First-principles data

DFT-PBE predicts that a rock salt PbSe(110) slab (8.8 Å film) has a mean nearest-neighbor separation of 2.876 Å, a vertical distance between the film's topmost and bottommost nuclei of 6.491 Å and a min. internuclear distance of 2.870 Å. DFT-PBEsol gives an Au2SrAs2(100) slab (P4/nmm) (4.5 Å film) a mean nearest-neighbor separation of 2.650 Å, a vertical distance between the film's topmost and bottommost nuclei of 3.001 Å and a min. internuclear distance of 2.533 Å. DFT-PBEsol gives an InGaN2(10-10) slab (R-3m) (3.6 Å film) a mean nearest-neighbor separation of 2.035 Å, a vertical distance between the film's topmost and bottommost nuclei of 3.636 Å and a min. internuclear distance of 1.919 Å. DFT-PBEsol predicts that a thin (110)-oriented layer of CuAl (about 14 Å thick, with Ga for the outermost Al) has a mean nearest-neighbor separation of 2.545 Å, a vertical distance between the top and bottom atoms of 12.54 Å and a nearest-neighbour distance from a substitution site to the rest of the slab of 2.601 Å.